Computed values

crystal & symmetry & functional & elastic Debye temperature [K] \\
\hline
MgZnLa2Ge2 & Immm & DFT-HSE06 & 301.9 \\
ZrPdSi & P-62m & PET-OMat-S (machine-learned potential) & 397.6 \\
NbRh2Zn & I4/mmm & DFT-PBEsol & 386.4 \\
TaPd4Au3 & I4/mmm & PET-OMat-S (machine-learned potential) & 243.5 \\
Zr3Bi2As & Cmcm & DFT-r2SCAN & 307.1 \\
Ni3Cu3Ga2 & Pmmm & DFT-HSE06 & 409.9 \\
YC2 & C2/c & DFT-r2SCAN & 443.5 \\
IrCu2Al4 & Cmmm & DFT-PBEsol & 486.1 \\